compound; symmetry; theory; average hole effective mass (r2SCAN) [m_e]; electron effective mass for density of states calculations [m_e]; smallest principal value of the conduction-band effective mass tensor [m_e]; heaviest principal electron mass [m_e]; interband spacing to the next-higher band at the electron band edge [eV]; density of states effective mass of holes m_dh [m_e]; expt.
triclinic BiCuW₂O₈; P1̄; a calculation of effective masses (r2SCAN on HSE06's structure, without spin-orbit coupling); 5.56; 3.26; 0.91; 3.00; 0.63; 6.69; -
monoclinic Rb₂TlH₃S₃; Cm; a calculation of effective masses (r2SCAN on HSE06's structure, without spin-orbit coupling); 0.69; 0.93; 0.33; 17.54; 1.17; 1.51; -
orthorhombic LiSi₂N₃; Cmc2₁; a calculation of effective masses (r2SCAN on HSE06's structure, without spin-orbit coupling); 1.97; 0.99; 0.42; 1.70; 0.13; 5.81; -
monoclinic TaSbO₄; C2/c; a calculation of effective masses (r2SCAN on HSE06's structure, without spin-orbit coupling); 0.88; 3.92; 1.61; 2.79; 0.50; 1.46; -
orthorhombic InS; Pnnm; r2SCAN; 0.41; 0.48; 0.16; 0.44; 1.02; 0.67; electron mass = 0.4 m_e (orthorhombic)
tetragonal ordered NaIn₀.₅Ga₀.₅O₂; I4̄; a calculation of effective masses (r2SCAN on HSE06's structure, without spin-orbit coupling); 2.33; 0.35; 0.33; 0.38; 4.68; 2.29; -
LiAlTe2; I-42d; a calculation of effective masses (r2SCAN on HSE06's structure, without spin-orbit coupling); 0.76; 0.47; 0.39; 0.48; 0.41; 0.78; -
tetragonal Ba₂HgWO₆; I4̄2m; a calculation of effective masses (r2SCAN on HSE06's structure, without spin-orbit coupling); 4.54; 0.60; 0.40; 0.78; 0.39; 10.41; -
trigonal GeSbAsO₆; P312; a calculation of effective masses (r2SCAN on HSE06's structure, without spin-orbit coupling); 0.53; 0.54; 0.51; 0.53; 1.19; 0.83; -
cubic PbHfO3; Pm-3m; a calculation of effective masses (r2SCAN on HSE06's structure, without spin-orbit coupling); 1.40; 0.63; 0.30; 0.30; 1.95; 4.52; -
rhombohedral SrTeO₃; R3m; a calculation of effective masses (r2SCAN on HSE06's structure, without spin-orbit coupling); 0.31; 0.83; 0.48; 0.49; 0.00; 0.30; -
trigonal CuScS₂; P3m1; a calculation of effective masses (r2SCAN on HSE06's structure, without spin-orbit coupling); 1.02; 2.31; 0.84; 1.05; 1.64; 1.80; -
Li2O; Fm-3m; a calculation of effective masses (r2SCAN on HSE06's structure, without spin-orbit coupling); 2.18; 1.12; 0.52; 0.52; 5.00; 7.13; -
monoclinic KSi₂N₃; P2₁/c; a calculation of effective masses (r2SCAN on HSE06's structure, without spin-orbit coupling); 0.86; 0.54; 0.35; 0.69; 0.77; 1.29; -